Calculated properties

r2SCAN meta-GGA run on YbPbF5 [C2/c] finished: zz component of the Pb electric-field-gradient tensor in its principal axis system = 7.33 ×10²¹ V/m², Pb-site field-gradient asymmetry parameter = 0.22
r2SCAN meta-GGA run on GaMn2CrC [P4/mmm] finished: Mn quadrupolar coupling constant CQ (absolute value) = 85.8 MHz, highest nuclear quadrupole resonance frequency of manganese = 25.5 MHz, zz component of the Ga electric-field-gradient tensor in its principal axis system = -2.71 ×10²¹ V/m², Ga-site field-gradient asymmetry parameter = 0.26, Ga quadrupolar coupling constant CQ (absolute value) = 11.2 MHz, highest nuclear quadrupole resonance frequency of gallium = 5.66 MHz
r2SCAN meta-GGA run on CaNi4B [P6/mmm] finished: Re εr at 633 nm wavelength = -5.2, ε2 at 633 nm = 18
r2SCAN meta-GGA run on ZnAu5Ca [I-4m2] (remark: elastically unstable) finished: density = 13.7 g/cm3
r2SCAN meta-GGA run on CaTiN2 [R-3m] finished: Ti quadrupolar coupling constant CQ (absolute value) = 3.41 MHz, highest nuclear quadrupole resonance frequency of titanium = 0.730 MHz, zz component of the N electric-field-gradient tensor in its principal axis system = -0.20 ×10²¹ V/m², N-site field-gradient asymmetry parameter = 0.00, N quadrupolar coupling constant CQ (absolute value) = 0.100 MHz, highest nuclear quadrupole resonance frequency of nitrogen = 0.075 MHz
r2SCAN meta-GGA run on Ga3Rh2Ca2 [C2/m] finished: R at λ = 450 nm = 44 %, R at λ = 550 nm = 45 %, R at λ = 633 nm = 50 %, R at λ = 650 nm = 51 %
HSE06 hybrid DFT run on Mo2InBi3O12 [C2/c] finished: theoretical lowest direct bandgap = 3.99 eV, bandgap calculated with spin–orbit coupling (SOC) = 3.77 eV, theoretical smallest direct gap including spin–orbit coupling (SOC) = 3.80 eV
r2SCAN meta-GGA run on Ta4AlC2As [P-6m2] finished: NN Ta–C separation = 2.19 Å, NN Ta–As separation = 2.64 Å, NN Ta–Al separation = 2.85 Å